First-principles data

At the DFT-PBEsol level, Cs2NaAgF6 (space group Fm-3m) shows a formation energy per atom of -2.11 eV atom⁻¹. According to DFT-PBE, CdSiMoO6 (space group P312) (remark: doubtful: it includes the strain energy of another functional's geometry) has a formation energy per atom of -1.90 eV atom⁻¹. At the DFT-r2SCAN level, Al₂BiGa₅O₁₂ (space group R3, no. 146) (remark: doubtful: it includes the strain energy of another functional's geometry) shows a formation energy per atom of -2.17 eV atom⁻¹. At the DFT-PBE level, vanadium sesquioxide (V₂O₃) (space group Pnma, no. 62) shows a formation energy per atom of -2.12 eV atom⁻¹. As measured, V2O3 (hexagonal, R-3c) has a formation enthalpy of -1218.8 kJ/mol (298 K). At the DFT (LDA) level, petedunnite (ZnCaSi₂O₆) (remark: doubtful: it includes the strain energy of another functional's geometry) shows a formation energy per atom of -2.92 eV atom⁻¹. According to DFT-PBEsol, ZnMg₆Se₇ (space group R3̄m, no. 166) (remark: doubtful: it includes the strain energy of another functional's geometry) has a formation energy per atom of -1.13 eV atom⁻¹. According to DFT-PBEsol, platinum monoboride (PtB) (space group P6₃/mmc, no. 194) has a formation energy per atom of 0.17 eV atom⁻¹. At the DFT (LDA) level, As₃Se₂S (space group P3̄m1, no. 164) shows a formation energy per atom of 0.03 eV atom⁻¹. At the DFT-r2SCAN level, SnTiSr₂O₆ (space group Fm3̄m, no. 225) (remark: doubtful: it includes the strain energy of another functional's geometry) shows a formation energy per atom of -3.00 eV atom⁻¹. At the MACE-MPA-0 (machine-learned potential) level, Ge₂SiC (space group Cm, no. 8) shows a formation energy per atom of 0.32 eV atom⁻¹. At the vdW-DF-cx level, rhombohedral perovskite lanthanum aluminate shows a formation energy per atom of -3.56 eV atom⁻¹. Experiment gives it a formation enthalpy of -3588 kJ/mol for La2Al2O6 (298 K). According to DFT-r2SCAN, Sc4AlBN6 (space group P3m1) has a formation energy per atom of -1.43 eV atom⁻¹.